Formula; Symmetry; Theory; ΔE_g(ZPR) with r²SCAN phonons [meV]; Vibrational correction to the static bandgap at 300 K from r2SCAN lattice dynamics [meV]; Rate of band-gap change with temperature around 300 K, using r2SCAN lattice dynamics [meV/K]
CaBe2P2; P-3m1; r²SCAN's harmonic phonons, and in part a learned potential's expansion of a structure that it relaxed and DFT didn't; -76; -91; -0.119